Calculated properties

[PET-OMat-S (machine-learned potential)] VMoNi8 (space group P4/m), +1.6% uniaxial strain along [100]: volume = 11.4 Å³/atom
[r2SCAN] ZnGeO₃ (space group No. 38): volume = 14.3 Å³/atom
[r2SCAN] SnZr₃Si (space group No. 65): volume = 20.8 Å³/atom
[PBEsol] ZnNa₂SiS₄ (space group No. 7): volume = 22.0 Å³/atom